DFT results

ZrMoMn₂Ru₄ in R3̄m, +1.5% equibiaxial strain in (0001), other strain components zero | PBEsol | density of states within about 0.2 eV of the Fermi level 0.727 states/eV per atom | spin polarisation near the Fermi level 63.70 % | largest spin moment on one atom 3.323 μB | energy relative to the unstrained cell 9.469 meV/atom | mean in-plane stress, positive in tension 7.386 GPa
Ti5C2N3 in R-3m, -3% biaxial strain in the (0001) plane | PBEsol | density of states within about 0.2 eV of the Fermi level 0.312 states/eV per atom | energy relative to the unstrained cell 34.86 meV/atom | mean in-plane stress, positive in tension -20.23 GPa
NbVN₂ in P4/mmm | PBE | density of states within about 0.2 eV of the Fermi level 0.795 states/eV per atom | mean Fermi velocity 4.506 10⁵ m/s
Ge₃C in C2/m, +2% (010) biaxial strain | PBEsol | density of states within about 0.2 eV of the Fermi level 0.072 states/eV per atom